First-principles data

formula  symmetry  system  theory  remark  work function φ [eV]
Cr2Tl  I4/mmm, tetragonal  (100) slab, 7.6 Å thick  GGA-PBE  doubtful  3.95